Computed values

PBEsol at r2SCAN's lattice gives B on Si's site in beta-Si3N4 (P63/m) (charge -1, Cs symmetry, local vibrational mode: the highest of 3, mostly of atoms other than the defect's B, in a phonon gap) (remark: its lab check passed, but had no case like this) a harmonic frequency of 820 cm⁻¹.

r2SCAN gives a complex of substitutional Te and interstitial O in silicon (charge 0, Cs symmetry, local vibrational mode: the highest of 2, an asymmetric Si-O-Si stretch) (remark: a nearby empty level may soften the modes too much) a harmonic frequency of 1127 cm⁻¹, an ω_harm (64-site cell, 1 k-point) of 1114 cm⁻¹ and a ¹⁸O-labelled mode wavenumber in the harmonic approximation (label replacing the ¹⁶O of the defect) of 1075 cm⁻¹.

rev-vdW-DF2 gives the band of the O-H stretch of weakly hydrogen-bonded OH bonded to Si (4 modes per cell) on SiO2(101) (α-cristobalite, 4.9 single silanols/nm²) (simulation cell of 1.6 nm²) (remark: such values missed their lab check in r2SCAN+rVV10) an intensity-weighted band centre (harmonic) of 3538 cm⁻¹.

r2SCAN gives a complex of C on the Al site and C on the O site in alpha-alumina (charge +3, C1 symmetry, local vibrational mode: the 4th highest of 4) (remark: its lab check passed, but had no case like this; the structure may be metastable in r2SCAN; may lie within the host's longitudinal optical band) a harmonic frequency of 927 cm⁻¹, a harmonic frequency with both ¹²C atoms of the defect replaced by ¹³C of 904 cm⁻¹ and a harmonic LVM frequency with one ¹⁶O located 1.48 Å from the defect C replaced by ¹⁸O of 919 cm⁻¹.